Computed values

We ran MACE-MPA-0 (machine-learned potential) on CoNi$_2$PdSi$_8$ [Cm] (+1.6% biaxial strain parallel to (001)) and found that its volume is 14 Å³/atom.

We ran PBEsol on spinel CuRh$_2$Se$_4$ (-1.6% biaxial strain parallel to (001)) and found that its volume is 19 Å³/atom.